Computed values

Within r2SCAN+rVV10, rhombohedral Na3Pu3SnSe8 (space group No. 166) is found to have a net spin moment of 0.98 μ_B/atom. Within r2SCAN, tetragonal Mn5NiRh4 (space group No. 123) is found to have a net spin moment of 2.16 μ_B/atom.